Computed values

| Compound | Symmetry | Method | Formation energy from the elements [eV per atom] | measured |
|---|---|---|---|---|
| MgFe2O4 | R3m, No. 160 | r2SCAN meta-GGA | -2.02 | MgFe2O4 (magnesioferrite, Fd-3m): formation enthalpy = -1441.5 kJ/mol (298.15 K) |
| NaAlS2 | R-3m, No. 166 | HSE06 hybrid DFT | -1.31 | - |
| NaFeCr2O8 | C2/m, No. 12 | r2SCAN+U | -1.77 | - |
| CsCl-type LuMg | - | DFT (PBE) | -0.04 | - |